First-principles data

A loss peak (mostly the O-H stretch of weakly hydrogen-bonded OH bonded to Si) in the infrared difference spectrum (after less before, reacting groups only, field normal to the surface, 20 cm-1 line width) of the step O-H* + Hf(MeCp)2Me(OMe) → O-Hf(MeCp)2(OMe)* + CH4 on hydroxylated α-cristobalite SiO$_{2}$(101) (single silanols, 4.9 OH/nm²) (in-plane cell area of 1.6 nm²) was studied in r2SCAN+rVV10 (remark: not checked against measurements; the product may have lower forms), where its IR intensity loss per cell (equivalent single line of the same peak height) equals 18 km/mol.